Computed values

## C54 TiSi2, Mn_Ti defect, on 1 of 12 sublattice sites
PBEsol results
N(E) within ~0.4 eV of EF: 0.364 states/eV per atom

## V2B3 (space group Cmcm), C_B defect (site 3 of 3), with 8.33% carbon
PBEsol results
N(E) within ~0.4 eV of EF: 0.432 states/eV per atom

## Td-WTe2
PBEsol results
N(E) within ~0.4 eV of EF: 0.295 states/eV per atom

## HfTiNbN3 (space group C2)
PBE results
N(E) within ~0.4 eV of EF: 0.375 states/eV per atom

## CoPtNi (space group P3m1), Cu_Ni defect, with 25% copper
AM05 results
N(E) within ~0.4 eV of EF: 1.100 states/eV per atom
spin polarization near EF: -66.93 %
total magnetization of the cell: 10.26 Bohr magnetons
maximum site-projected spin moment: 1.903 Bohr magnetons

## B1 HfC, Zr_Hf defect, on 1 of 16 sublattice sites
r2SCAN results
remark: doubtful
N(E) within ~0.4 eV of EF: 0.120 states/eV per atom

## MnB2 (space group P6/mmm)
PBE results
remark: not the ground state
N(E) within ~0.4 eV of EF: 0.370 states/eV per atom
spin polarization near EF: 0.31 %
maximum site-projected spin moment: 1.830 Bohr magnetons
experimental value: ordered moment = 2.6 μB (for Mn, 77 K)

## Hf3Nb2Al3 (space group P63/mcm), Sc_Nb defect, with 25% scandium
PBE results
N(E) within ~0.4 eV of EF: 0.825 states/eV per atom

## ScHf3Al12 (space group P4mm), Si_Al defect (site 7 of 8), on 1 of 24 sublattice sites
PBE results
N(E) within ~0.4 eV of EF: 0.310 states/eV per atom

## 1T-TaSe2 (space group P-3m1), P substituting for Se, under -2.25% of biaxial strain in the (0001) plane, 5.56% P
PBE+D3(BJ) results
N(E) within ~0.4 eV of EF: 0.449 states/eV per atom

## ZrPtS2Se2 (space group P3m1), neutral Se-on-Pt antisite, 24-atom cell
r2SCAN+D3(BJ) results
N(E) within ~0.4 eV of EF: 0.126 states/eV per atom

## IrPtGe2 (space group Pmn21)
LDA results
N(E) within ~0.4 eV of EF: 0.183 states/eV per atom

## TiN (space group P63/mmc), neutral C_i defect, supercell size: 36 atoms
SCAN results
N(E) within ~0.4 eV of EF: 0.330 states/eV per atom

## Ta3WMo2 (space group Amm2), Ag_Mo defect (14-fold site), with 12.5% silver
r2SCAN results
N(E) within ~0.4 eV of EF: 0.732 states/eV per atom

## NbWSe4 (space group P-6m2), neutral V_Se defect (next to 3 Nb), supercell size: 24 atoms
rev-vdW-DF2 results
N(E) within ~0.4 eV of EF: 0.275 states/eV per atom

## NbVGa6 (space group C2/m), neutral Vac_Ga defect (next to 8 Ga, 3 Nb and 1 V), supercell size: 24 atoms
PBE results
N(E) within ~0.4 eV of EF: 0.396 states/eV per atom

## WN (space group P63/mmc)
r2SCAN results
N(E) within ~0.4 eV of EF: 0.317 states/eV per atom

## WMo2 (space group P-3m1), Nb substituting for W, under +1.2% of biaxial strain in the (0001) plane ({111} on the underlying cubic axes), 25% Nb
WC results
N(E) within ~0.4 eV of EF: 0.569 states/eV per atom

## Pd2PtCo3O6 (space group C2/m)
r2SCAN results
N(E) within ~0.4 eV of EF: 0.166 states/eV per atom

## rock-salt InN (space group Fm-3m)
PBEsol results
remark: doubtful
N(E) within ~0.4 eV of EF: 0.045 states/eV per atom

## HfTiSi3Ge (space group Cm), neutral V_Ge defect (next to 4 Hf, 2 Si and 2 Ti), supercell size: 24 atoms
PBEsol results
N(E) within ~0.4 eV of EF: 0.313 states/eV per atom

## AlCu (space group R-3m), Zn_Al defect, on 1 of 16 sublattice sites
PBEsol results
N(E) within ~0.4 eV of EF: 0.313 states/eV per atom

## ZrTa7C8 (space group I4/mmm), neutral V_C defect (site 3 of 4), supercell size: 32 atoms
PBEsol results
N(E) within ~0.4 eV of EF: 0.328 states/eV per atom

## LiFe6Ge4 (space group R-3m)
PW91 results
N(E) within ~0.4 eV of EF: 0.785 states/eV per atom
spin polarization near EF: -52.46 %
maximum site-projected spin moment: 1.566 Bohr magnetons